ZnIrLa (P-6m2, #187), uniaxial [1-100] strain of +2.4% | HSEsol (remark: without LO-TO splitting) | highest Γ-point phonon frequency 230 cm-1
Sc3C2 (P-3m1, #164), pressure: 15 GPa | r2SCAN (remark: without LO-TO splitting) | highest Γ-point phonon frequency 604 cm-1